Ta2C in P-3m1, O migration by the interstitial mechanism, in the slowest direction, along [001] | r2SCAN+rVV10 + harmonic transition-state theory on rescaled r2SCAN geometries and vibrations (remark: not checked against measurements; one saddle of the network is mostly a move of host atoms, with an assumed prefactor) | log10 of the diffusivity in m²/s (100 °C) -69.5 | log10 of the diffusivity in m²/s (400 °C) -40.9 | log10 of the diffusivity in m²/s (800 °C) -27.6 | activation energy of diffusion (Arrhenius slope at 400 °C) 4.75 eV | log10 of the diffusion prefactor D0 in m²/s (400 °C) -5.3